{"compound": "Mg2Cd5Te7", "space_group": "R3m", "system": "+0.75% biaxial strain in the (0001) plane", "method": "DFT (PBEsol)", "direction-averaged hole mass mh (harmonic mean) [m0]": 0.217, "strain energy per atom [meV per atom]": 0.717, "average in-plane stress (tensile positive) [GPa]": 0.517}